Calculated properties

- θ-Al2O3 (space group C2/m), Mo migration by the interstitial mechanism, path: the lowest for long-range travel along one line, charge +2: DFT (PBEsol) (remark: a rival form or path lies close; the supercell may bias an open shell's anisotropy; not checked against measurements) lowest eigenvalue of the saddle-point elastic dipole tensor relative to the orientation-averaged ground state (positive for lattice expansion) -27.7 eV, second-largest eigenvalue of the migration dipole tensor P_sad − ⟨P_gs⟩, ground state averaged over its orientations, positive sign for dilation 8.9 eV, highest principal value of the activation elastic dipole tensor (saddle point minus orientation-averaged ground state, positive for expansion) 24.6 eV
- amorphous In-Ga-Zn oxide (In:Ga:Zn = 1:1:4), Ga atom (bonded to 4 O; 2.71 Å from the defect) at an O vacancy (charge +2; the missing O was bonded to 2 In and 2 Zn; nearest metals Zn at 2.2 Å, Zn at 2.2 Å, Ga at 2.7 Å, In at 2.8 Å and In at 2.9 Å): r2SCAN meta-GGA (remark: not checked against measurements; a learned potential made the glass; without the cell's charged background, about 0.2 eV higher per unit of positive charge; with the core hole its sign may differ) Ga 1s binding energy shift in the initial-state approximation, relative to the Ga mean in the pristine film 0.33 eV, Ga 1s binding energy shift without final-state effects, relative to the same atom in the absence of the defect 0.39 eV
- amorphous In2O3, In atom (neighbours O at 2.05, 2.06, 2.19 and 2.48 Å; H at 1.82 Å; nearest metal In at 3.14 Å; 1.82 Å from the defect) at an O vacancy holding two H (charge +2; as one H on metal and a hydroxyl; the missing O was bonded to 4 In; nearest metals In at 2.0 Å, In at 2.3 Å, In at 2.4 Å, In at 2.9 Å and In at 4.0 Å): r2SCAN meta-GGA (remark: not checked against measurements; a learned potential made the glass; without the cell's charged background, about 0.2 eV higher per unit of positive charge; with the core hole its sign may differ) In 1s binding energy shift in the initial-state approximation, relative to the In mean in the pristine film 0.87 eV, In 1s binding energy shift without final-state effects, relative to the same atom in the absence of the defect 0.52 eV
- β-gallium sesquioxide, substitutional Al on the Ga site next to an O vacancy (Al(Ga)–V(O)), Ga site: 6-fold O coordination, mean distance 2.00 Å, O site: 3-fold Ga coordination, mean distance 1.87 Å, net moment 1 μB (q = +1) and 0 μB (q = 0), metastable geometry for q = +1: HISS + one-dimensional multiphonon theory with HSE06 coupling (remark: one charge is never the lowest (negative U); the pair isn't bound at some charges; the host also self-traps holes; such values missed their lab check badly, and real capture can be far faster) hole capture cross-section σ_p at 300 K via direct multiphonon emission, defect charge q = 0 before capture 6.9e-19 cm²
- amorphous InGaZnO_x (In/Ga/Zn molar ratio 2/1/1), O atom (bonded to 2 Ga and 1 Zn; 2.94 Å from the defect) at interstitial H (charge +1; as a hydroxyl; nearest metals Ga at 2.4 Å, Ga at 2.6 Å, Ga at 2.8 Å, In at 3.1 Å and Zn at 3.1 Å): r2SCAN meta-GGA (remark: not checked against measurements; a learned potential made the glass; without the cell's charged background, about 0.2 eV higher per unit of positive charge; with the core hole its sign may differ) O 1s binding energy shift in the initial-state approximation, relative to the O mean in the pristine film -0.27 eV, O 1s binding energy shift without final-state effects, relative to the same atom in the absence of the defect 0.07 eV
- complexation equilibrium [Co(C2H4NO2)(H2O)4]²⁺ + C2H4NO2⁻ ⇌ [Co(C2H4NO2)2(H2O)2]⁺ + 2 H2O in water, ligand, in any protonation state: glycinate: ωB97M-V/SMD//B3LYP-D4 with 12 explicit outer waters plus a DLPNO-CCSD(T) correction found without them (remark: the same calculation in ωB97M-V/SMD missed its lab check; the method's mean absolute error on like measurements is 2.3 log units) base-10 logarithm of the binding constant K at 25 °C 12.7
- zincblende cadmium monosulfide (space group No. 216), substitutional Pt on the Cd site (Pt(Cd)): DD-RSH-CAM (remark: spin-orbit coupling matters here, and is left out; less sure for a partly filled d or f shell) charge-state transition level (1+/0) referenced to the VBM 1.11 eV, charge-state transition level (1+/0) under the CBM 1.57 eV, charge-state transition level (0/1-) referenced to the VBM 2.15 eV, charge-state transition level (0/1-) under the CBM 0.53 eV
- SiHI2* on Co/Si-terminated CoSi(100) precovered with 3.4 CH2CHCH2/nm², 1.17 nm² surface supercell: RPBE//rev-vdW-DF2 (remark: the same calculation in rev-vdW-DF2 missed its lab check on clean surfaces; the layer rearranges into a higher form than its reference, and a lower one may exist) E_form (ref. HI(g), SiH4(g), H2(g)) -0.85 eV, change in E_ads with respect to the pristine surface (positive = less strongly bound) 1.63 eV